Q: What does r2SCAN+rVV10 give for a full inhibitor layer of butylsilane (bound by SiH3(nBu) → SiC4H10* + H2) on Ru(0001) (clean surface) (1.57 nm² surface unit cell, packing density 6.3 molecules/nm²) (remark: some protons have moved)?
A: The work function φ is 3.16 eV.